formula & space group & case & lab value & theory & remark & result \\
\hline
monoclinic Li$_3$CuAgO$_4$ & Cm, No. 8 & - & - & MACE-MPA-0 (machine-learned potential) & - & θ$_D$ from the mean sound velocity 424.4 K \\
monoclinic Ga$_2$Al$_3$O$_8$ (1 0 0) & C2/m, No. 12 & 13.5 Å film & - & DFT (PBEsol) & - & work function 6.96 eV \\
TiS$_2$ & - & freestanding sheet & - & DFT (PBEsol) & - & density of states within about 0.4 eV of the Fermi energy 0.266 states/eV per atom \\
tetragonal YbCr$_2$Si$_2$ (1 0 0) & I4/mmm, No. 139 & 5.6 Å film & - & DFT (PBEsol) & doubtful & work function 4.02 eV \\
triclinic Ba$_2$HgAsSb & P$\bar{1}$, No. 2 & neutral Ba monovacancy (8-fold site), 30-atom cell, from the pure elements & - & DFT (PBEsol) & - & E$_f$ 4.11 eV \\
HfSn2GeO8 & P-4m2 & Cl substituting for O (next to 1 Hf and 2 Sn), 1 in 16 & - & vdW-DF2 & - & calculated widest band gap in the vicinity of the Fermi level 0.597 eV; calculated E$_{gap}$ (HOMO-LUMO) 0.000 eV \\
monoclinic Co$_3$PtPd$_2$ (1 0 0) & C2/m, No. 12 & 16.4 Å film & - & PBEsol+DMFT & - & largest local d moment surviving at long times in the paramagnet 1.846 Bohr magnetons; maximum instantaneous local moment of a d shell 1.963 Bohr magnetons \\
trigonal CaMg$_5$As$_4$ (11$\bar{2}$0) & P$\bar{3}$m1, No. 164 & 4.3 Å film & - & SG4 & - & EA 3.21 eV \\
LaCu$_2$SnSb & - & slab model of the (110) surface, about 9 Å thick ({100} on the underlying tetragonal axes) & - & optPBE-vdW & - & density of states within about 0.2 eV of the Fermi energy 0.435 states/eV per atom \\
monoclinic Cd$_3$O$_2$S & Cc, No. 9 & - & - & r2SCAN meta-GGA & - & lattice constant a 6.493 Å; lattice parameter b 11.37 Å; lattice parameter c 6.448 Å \\
orthorhombic MnSnSb$_2$O$_8$ & Cmmm, No. 65 & neutral O monovacancy (next to 1 Mn, 1 Sb and 1 Sn), 24-atom cell, from the pure elements & - & HSE06 hybrid DFT & not the ground state; doubtful: it includes the strain energy of another functional's geometry & E$_f$ 3.43 eV \\
monoclinic Ba$_2$Ir$_3$O$_8$ (1 1 0) & C2/m, No. 12 & 5.6 Å film & - & DFT (PBEsol) & - & density of states within about 0.2 eV of the Fermi energy 0.529 states/eV per atom \\
hexagonal Zr$_5$AgSn$_3$ & P6$_3$/mcm, No. 193 & neutral Sn monovacancy, 36-atom cell & - & r2SCAN+SOC & - & density of states within about 0.4 eV of the Fermi energy 0.688 states/eV per atom \\
trigonal Hf$_3$Ti$_2$Se$_9$Te & P3m1, No. 156 & - & - & rVV10 & - & density of states within about 0.4 eV of the Fermi energy 0.278 states/eV per atom \\
trigonal K$_2$AgVCl$_6$ & P$\bar{3}$m1, No. 164 & - & - & SevenNet-0 (machine-learned potential) & - & average volume per atom 28.3 Å³ per atom \\
cubic Ca$_6$ZrSe$_8$ & Fm$\bar{3}$m, No. 225 & neutral antisite Zr on the Ca sublattice, 30-atom cell, from the pure elements & - & r2SCAN meta-GGA & - & E$_f$ 2.65 eV \\
ZrNi3Ge2 & P63/mmc & - & - & DFT (PBEsol) & - & elastic stiffness constant C$_{33}$ 235.8 GPa; elastic stiffness constant C$_{44}$ 59.21 GPa; Poisson's ratio (Voigt–Reuss–Hill average) 0.367; longitudinal sound speed in the polycrystalline material 5.379 km s⁻¹; S-wave velocity of the polycrystalline material 2.467 km s⁻¹; θ$_D$ from the mean sound velocity 347.2 K \\
Y2PtGa8 & P4/mmm & neutral Pt vacancy, 44-atom cell, from the pure elements & - & HSE06 hybrid DFT & doubtful: it includes the strain energy of another functional's geometry & E$_f$ 3.05 eV \\
monoclinic CdHgZn$_2$Te$_4$ & Cm, No. 8 & - & - & DFT (PBEsol) & - & S-wave velocity of the polycrystalline material 1.659 km s⁻¹; θ$_D$ from the mean sound velocity 176.2 K \\
tetragonal FeNiZn$_2$ & P4mm, No. 99 & - & - & r2SCAN meta-GGA & - & lattice constant a 2.632 Å; lattice parameter c 7.141 Å \\
V-phase Sc$_2$AlSi$_2$ (1 0 0) & - & 13.1 Å film & - & r2SCAN meta-GGA & - & average nearest-neighbor distance 2.550 Å; distance between the top and bottom atomic planes of the slab 11.88 Å; minimum nearest-neighbour distance 2.342 Å \\
Mg2Ni3As & P63/mmc & Ag substituting for Mg, 1 in 12 & - & HSE06 hybrid DFT & - & ΔE$_{sub}$ 1.00 eV \\
rhombohedral KNa$_2$Cu$_3$P$_2$ & R$\bar{3}$m, No. 166 & Pd atom occupying a Cu lattice site, 1 in 12 & - & DFT (PBEsol) & - & ΔE$_{sub}$ -0.17 eV \\
tetragonal Sc$_4$AgZn & P4/mmm, No. 123 & - & - & r2SCAN+rVV10 & - & density of states within about 0.2 eV of the Fermi energy 1.468 states/eV per atom \\
Mg$_2$Zn$_2$Al & - & slab model of the (100) surface, about 13 Å thick (on the ordered crystal's own axes), with In for the outermost Mg & - & HSE06 hybrid DFT & - & density of states within about 0.2 eV of the Fermi energy 0.347 states/eV per atom \\
monoclinic TiS$_3$ & P2$_1$/m, No. 11 & Bi atom occupying a Ti lattice site, 1 in 8 & - & BEEF-vdW & doubtful & net spin magnetic moment per cell 0.418 Bohr magnetons; largest atomic spin magnetic moment 0.034 Bohr magnetons \\
monoclinic ordered ZnSe$_{0.5}$Te$_{0.5}$ & Cm, No. 8 & - & ZnSe0.5Te0.5 (alloy, F-43m): band gap = 2.12 eV & r2SCAN meta-GGA & - & calculated band gap E$_g$ 1.57 eV \\
trigonal ordered Ta$_{0.75}$Nb$_{0.25}$Co$_2$ & P3m1, No. 156 & - & - & r2SCAN meta-GGA & doubtful: the cell isn't fully relaxed & density of states within about 0.4 eV of the Fermi energy 1.222 states/eV per atom; spin polarization ratio near the Fermi energy -15.60 %; largest atomic spin magnetic moment 1.738 Bohr magnetons \\
cubic Sc$_2$CrH$_6$ & Fm$\bar{3}$m, No. 225 & - & - & PET-OMat-S+D3(BJ) (machine-learned potential) & - & G$_{Hill}$ 69.49 GPa; Hill-averaged Young's modulus 171.6 GPa; elastic stiffness constant C$_{11}$ 215.3 GPa; elastic stiffness constant C$_{12}$ 54.06 GPa; elastic stiffness constant C$_{44}$ 62.92 GPa; Poisson's ratio (Voigt–Reuss–Hill average) 0.235 \\
tetragonal ordered Ge$_{0.25}$Si$_{0.75}$ & P$\bar{4}$m2, No. 115 & - & - & r2SCAN meta-GGA & - & calculated direct band gap 0.825 eV \\
VO$_2$ & - & slab model of the (110) surface, about 13 Å thick, with Se for the outermost O & - & DFT (PBEsol) & - & magnetic moment 0.33 Bohr magnetons per atom \\
monoclinic Li$_2$MnF$_5$ & C2/c, No. 15 & neutral F monovacancy (next to 2 Li and 2 Mn), 32-atom cell & - & DD-r2SCANH & - & calculated E$_{gap}$ (HOMO-LUMO) 3.082 eV; net spin magnetic moment per cell 1 Bohr magnetons; largest atomic spin magnetic moment 4.301 Bohr magnetons \\